DFT results

Calculations on diffusion of the Si vacancy along the coincidence interface of tetragonal MoSi2(110) with N-terminated WC-type TaN(0001) (4:9 coincidence cell, rotation angle 0.1°, TaN strained by 2.8% and 2.5%) with DFT (r2SCAN) (remark: this method missed its lab check; an idealized interface) yield a migration barrier in the easiest direction minus the bulk's, plus the segregation energy of -0.26 eV.

With DFT (r2SCAN), we obtain for an In atom (bonded to 5 O; 2.63 Å from the defect) at interstitial H (charge -1; as a hydroxyl; nearest metals In at 2.6 Å, In at 2.6 Å, Ga at 2.7 Å, Ga at 2.8 Å and Ga at 3.0 Å) in amorphous oxide with a metal composition of In:Ga:Zn = 1:2:1 (remark: not checked against measurements; a learned potential made the glass; metals trap two of the electrons, and in HSE06 such forms are almost never as stable as charge +1; includes a lasting rearrangement of the glass; without the cell's charged background, about 0.2 eV higher per unit of positive charge; with the core hole its sign may differ) an initial-state In 1s binding-energy shift (relative to its element's mean in the defect-free film) of -0.07 eV and an initial-state In 1s binding-energy shift (relative to the same atom without the defect) of 0.26 eV.

With HSE06 on r2SCAN+rVV10 geometries, we obtain for antipolar orthorhombic (Pbca) HfO2 with N on 3.12% of the anion sites and F on 3.12% of the anion sites (no external stress, supercell composition Hf<sub>32</sub>O<sub>60</sub>N<sub>2</sub>F<sub>2</sub>) (remark: not checked against measurements) an energy relative to the polar Pca21 phase of -12.3 meV per formula unit.

Calculations on an O atom (bonded to 3 In and 1 Zn; 2.97 Å from the defect) at interstitial H (charge -1; as a hydroxyl; nearest metals In at 2.4 Å, In at 2.7 Å, In at 2.7 Å, In at 2.8 Å and Zn at 2.8 Å) in a-InZnO (In:Zn = 2:1) with HSE06 on r2SCAN geometries (remark: such values missed their lab check; a learned potential made the glass; the structure isn't a minimum in HSE06; it may ionize in a larger cell; metals trap two of the electrons, and in HSE06 such forms are almost never as stable as charge +1) yield a quadrupole coupling C_Q of ¹⁷O of -1.91 MHz.

With r2SCAN on HSE06 geometries, we obtain for Mn on Ga's site next to P on N's site in wurtzite GaN [P63mc] (charge +2, spin 1, about C3v symmetry, nucleus: Ga with 4 N at 1.92 to 2.04 Å, 3.25 Å from the atom with the most spin, mean of 6 alike) (remark: the isotropic part lacks core polarization; in a test radical the isotropic part was over 25% off the all-electron value) an isotropic ⁶⁹Ga hyperfine coupling a of 25.1 MHz and an axial ⁶⁹Ga hyperfine coupling b (A∥ = a + 2b) of 1.25 MHz.

With transition-state theory on HSE06-D3(BJ)//r2SCAN+rVV10, we obtain for the reaction N-H* + ZnMe2 → N-ZnMe* + CH4 (first ligand exchange) on (0001) surface of β-Si<sub>3</sub>N<sub>4</sub> covered with NH<sub>2</sub> (6.0 nm⁻²) and NH (6.0 nm⁻²) (lateral cell size 1.50 nm²) (remark: r2SCAN+rVV10 missed its lab check on barriers) a log10 of the rate of crossing the barrier in s⁻¹ (from the gas at 1 Torr, per free site, 100 °C) of -8.0, a log10 of the rate of crossing the barrier in s⁻¹ (from the gas at 1 Torr, per free site, 200 °C) of -6.1, a log10 of the rate of crossing the barrier in s⁻¹ (from the gas at 1 Torr, per free site, 300 °C) of -4.8, a log10 of the rate of crossing the barrier in s⁻¹ (from the gas at 1 Torr, per free site, 400 °C) of -3.9, a log10 of the rate constant of crossing the barrier in s⁻¹ (from the adsorbed state, 100 °C) of -4.7 and a log10 of the rate constant of crossing the barrier in s⁻¹ (from the adsorbed state, 200 °C) of -1.1.

With PBEsol on HSE06 geometries, we obtain for C<sub>Al</sub>-Zn<sub>Al</sub> in corundum (Al<sub>2</sub>O<sub>3</sub>) (charge +2, spin 1, about C1 symmetry, nucleus: Zn with 5 O at 1.92 to 2.12 Å, part of the defect, 1.96 Å from the atom with the most spin) a net spin on the atom (in its Voronoi cell) of 0.065 electrons.

Calculations on O vacancy near the amorphous HfO<sub>2</sub>/amorphous Al<sub>2</sub>O<sub>3</sub> interface (0.1 angstroms inside the Al<sub>2</sub>O<sub>3</sub> (amorphous) from interface 1) with HISS (remark: one site in one model; the glass itself may hold the carrier; the same calculation in HSE06 missed its lab check) yield a transition level above valence band of amorphous HfO2 (-1/-2) of 6.28 eV.

Calculations on an I atom (bonded to Hf, and to Si of the surface) of intact adsorbed HfI4 on bare NiSi(010), in the setting Pnma, whose b is the shortest axis (coverage 0.89 per nm²) with PBEsol ΔSCF on r2SCAN+rVV10 geometries (remark: its lab check passed, but had no case like this; the thin slab distorts; the surface is metastable, as it has a lower form; partly dissociated, with a bond stretched by over 18%; at best metastable, as a reacted form is lower) yield a core-level I 3d5/2 binding energy (from the Fermi level, calibrated to one measured line) of 619.53 eV.

With RPBE//rev-vdW-DF2, we obtain for Al(hfac)I adsorbed on Al/Cu-terminated θ-CuAl2(101) (hfac: hexafluoroacetylacetonate) (remark: the same calculation in rev-vdW-DF2 missed its lab check) a formation energy (against Al(s), HI(g), H2O(g), CH4(g), HF(g) and H2(g)) of 8.70 eV.

With r2SCAN on r2SCAN+rVV10 geometries, we obtain for a surface Ga atom (bonded to 5 O; 1.7 Å below the adsorbate-free surface's top heavy atom) beside reacted GaEt3 (split into C4H10Ga (on O) and C2H5 (on Ga)) on beta-Ga<sub>2</sub>O<sub>3</sub> (010) (clean surface) (surface coverage 0.73 nm⁻²) (remark: the surface is metastable, as it has a lower form; other products may be lower) a Bader charge of Ga (ground state) of 1.94 e and a Bader charge of Ga (with the core hole, counting its charge) of 2.31 e.

With DFT (r2SCAN), we obtain for monolayer TiOCl<sub>2</sub> in the NbOI<sub>2</sub> structure (in a form with the cell's two metals shifted opposite ways, on its own relaxed lattice) (remark: not checked against measurements) an energy relative to the polar form of -2.02 meV per 8-atom cell.

Calculations on the reaction Si2H6* + I* → SiH3SiH2* + HI* on Mo/Si-terminated tetragonal MoSi2(110) with rev-vdW-DF2 yield a Si-H distance in the transition state (breaking bond) of 2.34 Å, a H-I distance in the transition state (forming bond) of 1.70 Å, a magnitude of the transition state's imaginary frequency (rigid slab) of 194 cm-1, a net Bader charge on the adsorbate in the transition state of -0.48 e and a zero-point correction to the forward barrier of -0.10 eV.

Calculations on an O atom (bonded to 3 Ga; 1.81 Å from the defect) at an O vacancy (charge +2; the missing O was bonded to 3 Ga; nearest metals Ga at 2.2 Å, Ga at 2.4 Å, Ga at 2.5 Å, Ga at 2.5 Å and Ga at 2.8 Å) in a-GaZnO (Ga:Zn = 5:1) with LAK on r2SCAN geometries (remark: such values missed their lab check; a learned potential made the glass; includes a lasting rearrangement of the glass) yield a quadrupole coupling C_Q of ¹⁷O of 2.94 MHz.

With r2SCAN+rVV10, we obtain for the band of the bend of OH bonded to Hf and Si (mixed with the Si-O stretch of OH bonded to Si; bend of OH bonded to Si; 2 modes per cell) at the reacting site before the step Hf-O-H* + Ti(OMe)4 → Hf-O-Ti(OMe)3* + MeOH (earlier: HfCl4 binds at O-H and loses Cl as HCl, then H2O replaces the grafted group's Cl with OH, releasing HCl (three times)) on (101)-oriented alpha-cristobalite SiO<sub>2</sub> with 4.9 Q3 Si-OH surface sites per nm² (A<sub>cell</sub> = 1.6 nm²) (remark: such values missed their lab check in r2SCAN+rVV10) a harmonic wavenumber (intensity-weighted mean) of 1005 cm-1.

With hybrid DFT (HSE06), we obtain for Al<sub>Hf</sub>-Ta<sub>Hf</sub> in monoclinic HfO<sub>2</sub> (charge +1, spin 1/2, about C1 symmetry, nucleus: Hf with 7 O at 2.03 to 2.28 Å, 2.28 Å from the atom with the most spin) (remark: a lower, rearranged state exists; the isotropic part lacks core polarization) an isotropic ¹⁷⁷Hf hyperfine coupling a of -14.6 MHz and an axial ¹⁷⁷Hf hyperfine coupling b (A∥ = a + 2b) of -0.76 MHz.

Calculations on Co(CH<sub>2</sub>CHCH<sub>2</sub>)(CO)<sub>3</sub>* → Co(CO)<sub>3</sub>* + CH<sub>2</sub>CHCH<sub>2</sub>* on Co(0001) with RPBE//rev-vdW-DF2 (remark: a ligand is bound by another atom than usual; it probably has a faster way to split) yield an activation barrier from the adsorbed reactant of 0.20 eV.

Calculations on Si–O bond cleavage in SiF<sub>3</sub>-OSiF<sub>3</sub> (a cluster model of SiO<sub>2</sub>) by HF<sub>2</sub>⁻ in aqueous solution (associative attack at 1 molar etchant, with 3 more water molecules included explicitly) with ωB97M-V/C-PCM//B3LYP-D4 (remark: this method missed its lab check; the change with temperature is unreliable; rough, as its top isn't a saddle) yield a log10 of the Eyring rate per bond in s⁻¹ (80 °C, 1 mol/L of etchant) of 6.9.

Calculations on a Ga atom (bonded to 4 O; 3.79 Å from the defect) at an O vacancy (charge 0; the missing O was bonded to 3 Ga; nearest metals Ga at 1.4 Å, Ga at 1.7 Å, Ga at 2.4 Å, Zn at 3.4 Å and Zn at 3.7 Å) in amorphous Ga-Zn oxide (Ga:Zn = 1:2) with HSE06 on r2SCAN geometries (remark: such values missed their lab check; a learned potential made the glass; includes a lasting rearrangement of the glass) yield a quadrupole coupling C_Q of ⁷¹Ga of 26.2 MHz.

Calculations on Cl<sub>C</sub>-P<sub>Si</sub> in 4H-SiC (4H polytype, charge -1, spin 1/2, on the hexagonal site of C and the quasi-cubic site of Si, about C1 symmetry, nucleus: Cl with 2 Si at 2.11 to 2.41 Å, part of the defect, 2.41 Å from the atom with the most spin) with PBEsol on HSE06 geometries yield a quadrupole coupling eQVzz/h of ³⁵Cl of -23.0 MHz and a net spin on the atom (in its Voronoi cell) of 0.020 electrons.

With DFT-PBEsol, we obtain for the band of the Si-O stretch of OH bonded to Si (mixed with the bend of OH bonded to Si; motion of the slab's own bonds; 2 modes per cell) at the reacting site after the step O-H* + SiMe3(NMe2) → O-SiMe3* + HNMe2 on Si<sub>0.5</sub>Ge<sub>0.5</sub>(100) with OH bonded to each dimer's Si and H bonded to its Ge, alternating from side to side along the dimer row (A<sub>cell</sub> = 1.2 nm²) (remark: one random arrangement of the alloy; the product may have lower forms) a harmonic wavenumber (intensity-weighted mean) of 789 cm-1.

With ωB97M-V//ωB97X-D3(BJ) (ωB97X-V for some structures), we obtain for the gas-phase protolysis RuH2(PF3)4 + HCl → RuHCl(PF3)4 + H2 a Eckart tunneling factor at the highest transition state (100 °C) of 1, a Eckart tunneling factor at the highest transition state (200 °C) of 1, a Eckart tunneling factor at the highest transition state (300 °C) of 1 and a Eckart tunneling factor at the highest transition state (400 °C) of 1.

With LDA on r2SCAN+rVV10 geometries, we obtain for (001)-oriented o-ZrO<sub>2</sub> (Pca2_1) between two shorted LaNiO<sub>3</sub>(001) electrodes terminated by LaO planes (film 8 cation planes thick, LaNiO<sub>3</sub> (cubic perovskite) strained to fit the film, abrupt monodomain interfaces, cubic-fluorite reference for polarization) (remark: the same calculation in r2SCAN+rVV10 missed its lab check; the electrode is strained by up to 5.7%; an electrode reconstructed; includes any change in the interface's bonding) a change in the electron barrier on polarization switching (pointing away from the electrode minus toward it) of 0.36 eV.

With r2SCAN with HSE06 band edges + a polaron self-interaction correction, we obtain for a W<sub>Ti</sub> center in rhombohedral BaTiO<sub>3</sub> (remark: spin-orbit coupling matters here, and is left out; less sure for a partly filled d or f shell; the host's gap is unsure) a transition level above valence band (+2/+1) of 3.29 eV and a transition level below conduction band (+2/+1) of 0.67 eV.